First-principles data

| Crystal | Space group | Functional | Result |
|---|---|---|---|
| Mn4Pd7Au | P-1 | DFT (r2SCAN) | electron occupation of the 3d subshell per manganese atom 5.4; Mn 3d-band center vs. EF (occupied states) -3.36 eV; electron occupation of the 4d subshell per palladium atom 9.4; Pd 4d-band center vs. EF (occupied states) -2.82 eV; electron occupation of the 5d subshell per gold atom 9.7; Au 5d-band center vs. EF (occupied states) -4.65 eV |
| Ca2Ni3IrSb4 | P-4m2 | DFT (r2SCAN) | electron occupation of the 5p subshell per antimony atom 3.8; Sb 5p-band center vs. EF (occupied states) -3.95 eV |
| TlFeIrO6 | P312 | r2SCAN+U | electron occupation of the 5d subshell per iridium atom 6.1; VBM-referenced center of mass of the occupied Ir 5d partial DOS -5.01 eV; electron occupation of the 2p subshell per oxygen atom 4.9; VBM-referenced center of mass of the occupied O 2p partial DOS -3.45 eV |
| VMnCAs | P-3m1 | DFT (r2SCAN) | electron occupation of the 3d subshell per vanadium atom 3.9; V 3d-band center vs. EF (occupied states) -2.78 eV; electron occupation of the 3d subshell per manganese atom 5.6; Mn 3d-band center vs. EF (occupied states) -3.08 eV; electron occupation of the 2p subshell per carbon atom 3.4; C 2p-band center vs. EF (occupied states) -4.44 eV |
| C4H14CdCl4N2 | P21/c | r2SCAN+rVV10 | electron occupation of the 2p subshell per carbon atom 3.0; VBM-referenced center of mass of the occupied C 2p partial DOS -4.23 eV; electron occupation of the 3p subshell per chlorine atom 5.7; VBM-referenced center of mass of the occupied Cl 3p partial DOS -1.05 eV |
| Ba6Te3SeS2 | C2/m | r2SCAN+rVV10 | electron occupation of the 4p subshell per selenium atom 5.5; VBM-referenced center of mass of the occupied Se 4p partial DOS -1.32 eV; electron occupation of the 3p subshell per sulfur atom 5.5; VBM-referenced center of mass of the occupied S 3p partial DOS -1.46 eV |
| Li4Cu2GaGe | P-4m2 | DFT (r2SCAN) | electron occupation of the 3d subshell per copper atom 9.7; Cu 3d-band center vs. EF (occupied states) -3.07 eV; electron occupation of the 4s subshell per gallium atom 1.4; Ga 4s-band center vs. EF (occupied states) -6.45 eV; electron occupation of the 4p subshell per gallium atom 3.0; Ga 4p-band center vs. EF (occupied states) -2.16 eV |
| AgFe2Mo3O12 | P-1 | r2SCAN+U | electron occupation of the 4d subshell per silver atom 9.9; VBM-referenced center of mass of the occupied Ag 4d partial DOS -2.38 eV; electron occupation of the 3d subshell per iron atom 5.8; VBM-referenced center of mass of the occupied Fe 3d partial DOS -5.50 eV; electron occupation of the 4d subshell per molybdenum atom 3.4; VBM-referenced center of mass of the occupied Mo 4d partial DOS -5.84 eV |